DFT results

Q: What does r2SCAN+rVV10 and r2SCAN give for triclinic AlBi2Se2BrCl4 (No. 2)?
A: The frequency of the most intense IR-active phonon is 512 cm⁻¹, the band strength A of the most intense IR absorption is 685 km/mol, the sum of infrared (IR) band intensities is 2571 km/mol and the highest LO frequency of the IR-active modes is 541 cm⁻¹.

Q: What does r2SCAN give for trigonal WInLaO6 (No. 163)?
A: The frequency of the most intense IR-active phonon is 228 cm⁻¹, the band strength A of the most intense IR absorption is 2447 km/mol, the sum of infrared (IR) band intensities is 11371 km/mol and the highest LO frequency of the IR-active modes is 702 cm⁻¹.